Relaxed structures from a DFT study of the step MoOCl4 → MoOCl3* + Cl* on bare Co(0001)

They can include metastable forms, forms that only their symmetry keeps from distorting, and reference structures, such as a clean host or a free molecule. Many lattices were held, and may come from another functional. Learned potentials proposed many of the starting structures, and made any amorphous part.

A slab (4 Cl, 64 Co, 1 Mo and 1 O atoms, net moment 113.3 μB), relaxed in r2SCAN+rVV10 with the first 32 atoms held:
70
Lattice="9.8533 0 0 -4.9267 8.5332 0 0 0 19" pbc="T T F"
Co 0 1.422 4.75
Co 2.463 1.422 4.75
Co 4.927 1.422 4.75
Co 7.39 1.422 4.75
Co -1.232 3.555 4.75
Co 1.232 3.555 4.75
Co 3.695 3.555 4.75
Co 6.158 3.555 4.75
Co -2.463 5.689 4.75
Co 0 5.689 4.75
Co 2.463 5.689 4.75
Co 4.927 5.689 4.75
Co -3.695 7.822 4.75
Co -1.232 7.822 4.75
Co 1.232 7.822 4.75
Co 3.695 7.822 4.75
Co 1.232 0.711 6.751
Co 3.695 0.711 6.751
Co 6.158 0.711 6.751
Co 8.622 0.711 6.751
Co 0 2.844 6.751
Co 2.463 2.844 6.751
Co 4.927 2.844 6.751
Co 7.39 2.844 6.751
Co -1.232 4.978 6.751
Co 1.232 4.978 6.751
Co 3.695 4.978 6.751
Co 6.158 4.978 6.751
Co -2.463 7.111 6.751
Co 0 7.111 6.751
Co 2.463 7.111 6.751
Co 4.927 7.111 6.751
Co 4.901 1.426 8.804
Co 7.359 1.439 8.784
Co -0.045 1.456 8.772
Co 2.486 1.46 8.756
Co -1.241 3.578 8.837
Co 1.204 3.554 8.849
Co 3.663 3.569 8.806
Co 6.138 3.57 8.785
Co -2.468 5.707 8.837
Co -0.023 5.701 8.819
Co 2.433 5.711 8.822
Co 4.902 5.692 8.783
Co -3.709 7.801 8.771
Co -1.266 7.837 8.849
Co 1.215 7.823 8.823
Co 3.668 7.831 8.807
Co 1.261 0.748 10.533
Co 6.119 0.741 10.692
Co 8.551 0.746 10.742
Co 4.932 2.867 10.701
Co 7.361 2.86 10.717
Co 3.688 4.957 10.692
Co 6.141 4.973 10.716
Co 4.907 7.063 10.743
Co 3.701 0.725 10.822
Co -0.054 2.817 10.84
Co 2.459 2.866 10.82
Co -1.253 4.986 10.779
Co 1.27 4.956 10.776
Co -2.526 7.11 10.838
Co 2.447 7.121 10.811
Co -0.019 7.178 10.775
O 3.853 7.932 12.144
Mo 0.588 0.361 12.629
Cl 0.079 5.741 12.592
Cl 2.824 1.656 12.891
Cl -0.507 2.365 13.263
Cl -3.149 6.943 13.262

A slab (4 Cl, 64 Co, 1 Mo and 1 O atoms, net moment 102.9 μB), relaxed in rev-vdW-DF2 with the first 32 atoms held:
70
Lattice="9.8533 0 0 -4.9267 8.5332 0 0 0 19" pbc="T T F"
Co 0 1.422 4.75
Co 2.463 1.422 4.75
Co 4.927 1.422 4.75
Co 7.39 1.422 4.75
Co -1.232 3.555 4.75
Co 1.232 3.555 4.75
Co 3.695 3.555 4.75
Co 6.158 3.555 4.75
Co -2.463 5.689 4.75
Co 0 5.689 4.75
Co 2.463 5.689 4.75
Co 4.927 5.689 4.75
Co -3.695 7.822 4.75
Co -1.232 7.822 4.75
Co 1.232 7.822 4.75
Co 3.695 7.822 4.75
Co 1.232 0.711 6.751
Co 3.695 0.711 6.751
Co 6.158 0.711 6.751
Co 8.622 0.711 6.751
Co 0 2.844 6.751
Co 2.463 2.844 6.751
Co 4.927 2.844 6.751
Co 7.39 2.844 6.751
Co -1.232 4.978 6.751
Co 1.232 4.978 6.751
Co 3.695 4.978 6.751
Co 6.158 4.978 6.751
Co -2.463 7.111 6.751
Co 0 7.111 6.751
Co 2.463 7.111 6.751
Co 4.927 7.111 6.751
Co -0.027 1.446 8.741
Co 2.514 1.449 8.72
Co -3.686 7.784 8.743
Co 4.931 1.413 8.792
Co 7.389 1.422 8.774
Co 1.233 3.543 8.826
Co -1.218 3.565 8.813
Co 3.692 3.559 8.79
Co 6.164 3.556 8.779
Co -2.448 5.693 8.813
Co 0.004 5.688 8.806
Co 2.46 5.688 8.797
Co 4.931 5.685 8.773
Co -1.238 7.826 8.827
Co 1.231 7.814 8.797
Co 3.698 7.821 8.796
Co 1.278 0.734 10.501
Co 6.146 0.724 10.703
Co 7.379 2.848 10.716
Co 4.952 2.856 10.71
Co 3.703 4.957 10.701
Co 6.157 4.965 10.717
Co 3.703 0.728 10.787
Co 8.577 0.713 10.761
Co -0.03 2.805 10.823
Co 2.483 2.842 10.786
Co -1.234 4.976 10.77
Co 1.269 4.96 10.764
Co -2.51 7.101 10.822
Co 0.004 7.15 10.763
Co 2.466 7.111 10.756
Co 4.908 7.069 10.766
O 3.989 7.992 12.253
Mo 0.698 0.405 12.562
Cl 0.104 5.75 12.589
Cl 2.961 1.713 12.877
Cl -0.336 2.42 13.247
Cl -2.993 7.041 13.245

A slab (4 Cl, 64 Co, 1 Mo and 1 O atoms, net moment 101.5 μB), relaxed in PBEsol with the first 32 atoms held:
70
Lattice="9.8533 0 0 -4.9267 8.5332 0 0 0 19" pbc="T T F"
Co 0 1.422 4.75
Co 2.463 1.422 4.75
Co 4.927 1.422 4.75
Co 7.39 1.422 4.75
Co -1.232 3.555 4.75
Co 1.232 3.555 4.75
Co 3.695 3.555 4.75
Co 6.158 3.555 4.75
Co -2.463 5.689 4.75
Co 0 5.689 4.75
Co 2.463 5.689 4.75
Co 4.927 5.689 4.75
Co -3.695 7.822 4.75
Co -1.232 7.822 4.75
Co 1.232 7.822 4.75
Co 3.695 7.822 4.75
Co 1.232 0.711 6.751
Co 3.695 0.711 6.751
Co 6.158 0.711 6.751
Co 8.622 0.711 6.751
Co 0 2.844 6.751
Co 2.463 2.844 6.751
Co 4.927 2.844 6.751
Co 7.39 2.844 6.751
Co -1.232 4.978 6.751
Co 1.232 4.978 6.751
Co 3.695 4.978 6.751
Co 6.158 4.978 6.751
Co -2.463 7.111 6.751
Co 0 7.111 6.751
Co 2.463 7.111 6.751
Co 4.927 7.111 6.751
Co -0.034 1.449 8.708
Co 7.388 1.424 8.745
Co 2.521 1.455 8.685
Co 4.929 5.685 8.745
Co -3.688 7.78 8.709
Co 4.931 1.415 8.76
Co 1.231 3.543 8.796
Co -1.219 3.565 8.782
Co 3.691 3.562 8.759
Co 6.163 3.558 8.75
Co -2.45 5.695 8.781
Co 0.002 5.689 8.774
Co 2.458 5.689 8.766
Co -1.242 7.827 8.797
Co 1.229 7.814 8.766
Co 3.696 7.822 8.763
Co 1.281 0.738 10.431
Co 6.145 0.723 10.647
Co 3.7 4.958 10.646
Co 3.701 0.731 10.729
Co 8.575 0.707 10.711
Co 2.484 2.841 10.727
Co 7.378 2.848 10.66
Co 4.951 2.856 10.654
Co -1.236 4.976 10.714
Co 1.267 4.962 10.707
Co 6.154 4.966 10.661
Co 0.004 7.148 10.707
Co 2.465 7.112 10.698
Co 4.901 7.072 10.714
Co -0.033 2.802 10.771
Co -2.516 7.102 10.77
O 3.996 7.997 12.171
Mo 0.703 0.407 12.462
Cl 0.082 5.737 12.477
Cl 2.951 1.704 12.756
Cl -0.317 2.419 13.127
Cl -2.984 7.056 13.126
